First-principles data

crystal, symmetry, system, theory, remark, result
aqueous-phase hydrolysis of the Ga-O linkage by water in the Ga(OH)2(H2O)-OGa(OH)2(H2O) cluster representing Ga2O3, -, hydrolytic cleavage in neat water with 3 additional explicit waters, ωB97M-V/SMD//B3LYP-D4, "this method missed its lab check; the metal has fewer neighbors than in many solids, so may react far more easily than its film; the metal may hold too few waters; ωB97M-V's barriers on metals are below measured ones; forms with a further bridge, which can be much lower, were left out", ΔG‡ at 25 °C (maximum rise in G from the reactants or any prior minimum) 31.3 kJ/mol; log10 of the Eyring rate constant per bond (s⁻¹) in pure water at 25 °C 7.3
isolated Cr⁰–Sr⁰ atom pair, -, "lowest electronic state found, relative to the separated-atom limit", scalar-relativistic Hartree-Fock, not checked against measurements, V(r = 1.2 Å) 56.86 eV; V(r = 1.3 Å) 39.36 eV; V(r = 1.4 Å) 27.82 eV; V(r = 1.5 Å) 20.11 eV; V(r = 1.6 Å) 14.61 eV; V(r = 1.8 Å) 8.123 eV
amorphous In-Ga-Zn-O (In:Ga:Zn = 2:1:2), -, "O atom (bonded to 2 In, 1 Ga and 1 Zn at 1.84 to 2.33 Å), melt-quench model no. 2, without defects", LAK on r²SCAN geometries, "such values missed their lab check; a learned potential made the glass; the sign means little, as η is near 1", ¹⁷O QCC (C_Q) 3.37 MHz
amorphous HfO2 with 6.7 OH/nm², -, "tetrakis(dimethylamido)hafnium adsorbed on a full inhibitor layer of butanethiol (bound by BuSH + OH* → C4H9S* + H2O; 3.3 per nm²), surface cell area 1.19 nm²", ωB97M-V//r²SCAN+rVV10, not checked against measurements; one patch of a glass that a learned potential made, molecular adsorption energy (negative if bound) -0.97 eV
electron-induced fragmentation of a free In(O2CH)2 molecule into In(O2CH) + O2CH⁺ + 2e⁻ with the ion in a rearranged structure, -, -, B2GP-PLYP-D3(BJ)//ωB97X-D3(BJ), not checked against measurements, minimum energy thermochemically required for the reaction at 0 K 9.60 eV
CO adsorbate on a bare α-MoO3(010) slab, -, "coverage 0.77 per nm², reacted: CO2 (with O from the surface, unbound)", HSE06-D3//r²SCAN+rVV10, other products may be lower, "energy of reactive adsorption from the gas phase, negative for exothermic adsorption -0.66 eV"
aqueous-phase silicon–nitrogen bond hydrolysis assisted by H3PO4 in silicon nitride modeled as the Si(NH2)2(OH)-NH2 cluster, -, "etchant conc. 1 M, 3 added explicit waters, 2nd alternate to the lowest path located, associative type", LC-ωPBE-D3(BJ)/SMD//B3LYP-D4, this method missed its lab check; ωB97M-V's Si-N barriers are far below those from measured etch rates, ΔG‡ at 25 °C (maximum rise in G from the reactants or any prior minimum) 39.6 kJ/mol
pyrite-type silicon diphosphide, Pa-3, -, optB88-vdW//rev-vdW-DF2, not checked against measurements, "ΔG_f at T = 200 °C (harmonic, reference states: solid Si, black P) -0.092 eV per atom; ΔG_f at T = 300 °C (harmonic, reference states: solid Si, black P) -0.090 eV per atom; ΔG_f at T = 400 °C (harmonic, reference states: solid Si, black P) -0.087 eV per atom"
amorphous InGaZnO4, -, "O atom (bonded to 1 In, 1 Ga and 1 Zn; 2.06 Å from the defect) at interstitial H (charge -1; as a hydroxyl; nearest metals Ga at 2.4 Å, Zn at 2.7 Å, In at 2.7 Å, Ga at 2.9 Å and Ga at 3.0 Å)", DFT-r2SCAN, "not checked against measurements; a learned potential made the glass; metals trap two of the electrons, and in HSE06 such forms are almost never as stable as charge +1; includes a lasting rearrangement of the glass; without the cell's charged background, about 0.2 eV higher per unit of positive charge; with the core hole its sign may differ", "initial-state O 1s core-level binding energy shift relative to the O average in the defect-free film 0.09 eV; initial-state contribution to the O 1s binding energy shift, referenced to the same atom with no defect present 0.04 eV"
R3m InGaZnO4 with W substituted for 6.25% of the In atoms (7.7×10²⁰ cm⁻³), -, "crystal with Ga and Zn in separate layers, periodic array of neutral dopants, at the undoped r2SCAN lattice, site symmetry 3m, no spin-orbit coupling", DFT-r2SCAN, "not checked against measurements; dopant states pin the Fermi level, so the carrier count is an estimate", dopant-induced energy shift of the lowest level arising from conduction-band-edge splitting in the majority-spin channel -0.019 eV; fraction of the majority-spin conduction-band-edge spectral weight in the lowest of its split levels 91 %; doping-induced conduction band edge shift ΔE_c for the second split level from the bottom (majority spin) 0.425 eV; spectral weight of the second-lowest level into which the conduction band edge splits (majority spin) 8 %
Ir(111) with subsurface interstitial O, -, "3 O* per cell, areal density 5.2 nm⁻², weakest-binding one moved to its minimum-energy site 2.15–4.3 Å under the surface, other O* staying adsorbed", r²SCAN+rVV10 on rescaled rev-vdW-DF2 geometries, the same calculation in rev-vdW-DF2 missed its lab check on pure metals, energy relative to the adsorbed state O* 3.77 eV
wurtzite GaN, P63mc, "Sr on Ga's site, charge -1, no free-carrier scattering, 1e20 defects/cm³", HSE06 (partly with r²SCAN force constants) + T-matrix and Boltzmann transport, "the same calculation in r2SCAN missed its lab check on dopants that give free carriers; the defect's scattering is probably a little low; from a small supercell, whose images affect the defect strongly", mean defect scattering rate of 1 THz phonons 0.30 ns⁻¹; mean defect scattering rate of 1.5 THz phonons 2.0 ns⁻¹; mean defect scattering rate of 2 THz phonons 11 ns⁻¹; mean defect scattering rate of 3 THz phonons 250 ns⁻¹; mean defect scattering rate of 4 THz phonons 70 ns⁻¹; mean defect scattering rate of 6 THz phonons 45 ns⁻¹